Calculated properties

| compound | symmetry | system | method | remark | result |
|---|---|---|---|---|---|
| H(ads) on IrAl(110) with Al/Ir termination and 8.8 Cl(ads) per nm² already present | - | A = 1.02 nm² | RPBE//rev-vdW-DF2 | the same calculation in rev-vdW-DF2 missed its lab check on clean surfaces; the surface itself rearranges | formation energy w.r.t. H₂ gas -0.05 eV; change in adsorption energy relative to the clean surface (positive = weaker binding) 0.46 eV |
| uncoated W₂N(001) in the tetragonal β-Mo₂N structure type | - | ordered monolayer of the phosphonic acid C18H39O3P (R-PO(OH)2 → RPO3H* + ½ H2, R = octadecyl), 3.64 × 10¹⁴ molecules/cm², 2 per cell | BEEF-vdW on rev-vdW-DF2 geometries | not checked against measurements; the uncoated surface has a lower, rebuilt form | monolayer formation energy per molecule from the uncoated substrate and the vapor (negative values favorable) -4.03 eV |
| a regular Si-Si bond with added OH near the interface of SiO2 on Si(001) (model 2) | - | 1.9 Å into the Si from interface 1 | HSE06 | one site in one model; a lower structure may be missing; not checked against measurements | passivation energy with atoms taken from or released to O₂ and H₂ molecules, EF at mid-gap of Si (negative exothermic) -3.38 eV; E(products) − E(reactants) for passivation by H₂O yielding 1/2 H₂, with εF at silicon midgap -0.77 eV |
| α-cristobalite SiO₂(101) with a single-silanol density of 4.9 nm⁻² | - | band of the antisymmetric Mo-Cl stretch of Cl bonded to Mo (the lower in wavenumber of 2 such; one mode per cell) at the reacting site after the step O-MoCl4* + SiH4 → O-MoHCl3* + SiH3Cl (earlier: MoCl5 binds at O-H and loses Cl as HCl), simulation cell of 1.6 nm² | PBEsol | the product may have lower forms | average bond length for the stretching mode 2.305 Å |
| rhombohedral Bi₂Se₃ | R3̄m | substitutional titanium on the bismuth site (TiBi), dopant-favourable growth limit, (Δμ_Ti, Δμ_Bi) = (-2.47, 0) eV with respect to the elements | r2SCAN+rVV10 with HSE06 band edges | not checked against measurements | ΔEf(q = +1) with the Fermi energy at the VBM -0.06 eV; formation energy with the Fermi level at midgap 0.34 eV |
| the reaction Al(iPr-amd)I2* → AlI2* + iPr-amd* on Al/Cu-terminated η2-CuAl(001) (axes b < c < a) | - | iPr-amd: N,N'-diisopropylacetamidinate | RPBE//rev-vdW-DF2 | - | forward activation barrier from the adsorbed reactant 0.51 eV; transition-state level on the energy profile, with the gas-phase reactant as zero 0.57 eV |
| HfO₂/SiO₂ on s-Si₀.₇₅Ge₀.₂₅(001) (pseudomorphic to Si) | - | O atom (bonded to 2 Si at 1.61 to 1.64 Å with an angle of 128°; 3.8 Å from the defect's centre; 0.9 Å into the amorphous SiO2 from the Si0.75Ge0.25/SiO2 interface at the channel's upper face) at P on Si's site with added H (charge 0; 1.9 Å into the Si0.75Ge0.25 from the Si0.75Ge0.25/SiO2 interface at the channel's upper face) in a stack | r2SCAN ΔSCF on HSE06 geometries | atoms' shifts narrowly missed their lab check; one small model of the interface; the alloy is an ordered stand-in | shift in the oxygen 1s binding energy from its average in the interior of the amorphous SiO₂ on the channel's upper face in the structure without the defect -0.80 eV |
| Zn at an Pd site in a-Pd₈₀Si₂₀ | - | averaged over sites | PBEsol on r2SCAN geometries | the same calculation in r2SCAN missed its lab check; a learned potential made the glass; some hops end in hardly any well; only 2 sites gave a value; sites were chosen for an easy hop of the host's atom | activation energy of the vacancy hop relative to that of Pd itself (difference in barriers minus vacancy binding) -0.03 eV |
| freestanding (100)-oriented tetragonal Hf₀.₅Zr₀.₅O₂ (P42/nmc) thin film with a thickness of 8 cation layers | - | indices defined for lattice constants 3.6, 3.6, 5.2 Å, hafnium and zirconium occupying alternate planes, double-sided adsorption with 4 H₂O per side in a 37 Å² cell | r2SCAN+rVV10 | not checked against measurements; it may have no barrier to the lower form; only metastable | ΔE vs. bulk m-phase (P21/c) and free H₂O at 0 K -51.9 meV per cation; E − E_min (E_min: lowest energy found for this film) 12 meV per cation |
| GaN:Y (P63mc, [Y] = 2.7×10²¹ cm⁻³, 6.25% of Ga sites) | - | periodic dopants in the neutral charge state, lattice vectors of the r2SCAN-relaxed undoped host, spin-orbit effects omitted | LAK on r2SCAN geometries | not checked against measurements | mean position above Ev of the Y d level in the conduction band 6.01 eV; energy above the valence band edge of the bottom of the conduction-band Y d level 5.11 eV; high-energy edge of the yttrium d level in the conduction band, measured from the top of the valence band 7.22 eV; electron occupancy of the resonant Y d level in the CB 0.0 %; Y character of the Y d level in the conduction band 37 % |
| CaF₂ | Fm3̄m | substitutional oxygen on the fluorine site (OF), charge -1, Td symmetry, atom: the defect's O, with 4 Ca as neighbours | r2SCAN | - | ωE (stiffest axis, all other atoms clamped) 426 cm-1; ν̃_E (intermediate-stiffness axis, all other atoms fixed) 423 cm-1; lowest principal Einstein frequency of the atom with the rest of the lattice held fixed 421 cm-1 |
| a-InGaZnO (In:Ga:Zn = 1:3:6) | - | O atom (bonded to 1 In, 1 Ga and 2 Zn; 3.19 Å from the defect) at an O vacancy (charge +2; the missing O was bonded to 3 In and 1 Zn; nearest metals Zn at 2.4 Å, In at 2.4 Å, In at 2.5 Å, In at 2.7 Å and In at 2.9 Å) | HSE06 on r2SCAN geometries | such values missed their lab check; a learned potential made the glass; includes a lasting rearrangement of the glass | ¹⁷O NMR quadrupolar coupling parameter C_Q -1.39 MHz |
| Si₃N₄(101̄0) (β phase, NH₂: 4.5 nm⁻², NH: 4.5 nm⁻²) | - | O atom (in CHO2; bonded to C; accepting an H bond from N) of the adsorbed product of the step NH2* + HCOOH → O2CH* + NH3, surface concentration Γ = 0.76 nm⁻² | r2SCAN ΔSCF on r2SCAN+rVV10 geometries | not checked against measurements; the product may have lower forms; less sure, as electrons probably drifted into a level that the hole pulls down | O 1s XPS chemical shift referenced to the O atom bonded to C in the free HCOOH molecule -2.28 eV; electronic relaxation part of the oxygen 1s XPS shift, referenced to O attached to C in HCOOH vapour -1.73 eV |
| Hf on Si's site near the interface of HfO2 on Si(001) | - | 1.3 Å into the Si from interface 2, the lower (001) face of Si against HfO2, at a site bonded to 4 Si, Fermi level at the VBM of Si, against hcp Hf and Si | HISS | one site in one model; includes a wider rearrangement of the stack; not converged with the cell's size; its depth differs with its charge; a hybrid's energy for a metal is a doubtful reference; not checked against measurements | defect formation energy E_f for q = +2 0.69 eV |
| InF3(01-12) | - | ligand transfer F* + Ga(CH3)3 → CH3* + GaF(CH3)2, which hands CH3 to a top In atom (originally bonded to 6 F), 1.17 nm² cell | ωB97M-V//r2SCAN+rVV10 | r2SCAN+rVV10 missed its lab check on barriers; a higher saddle may lie on the way; the barrier may be largely the molecule's release from another site; the saddle may be that of another motion | ETS relative to the separated reactants -0.49 eV; reverse activation energy from the adsorbed products 0.73 eV |
| Ru_Co at the Σ9 (221)[11̄0] STGB in fluorite-type CoSi₂ | - | 2.36 solutes per nm² of boundary | r2SCAN | - | minimum Ru-Si distance 2.34 Å; minimum Ru-Co distance 2.73 Å; net atomic charge of the Ru solute from Bader analysis -1.21 e; Δδn (normal expansion, relative to clean GB) 0.04 Å |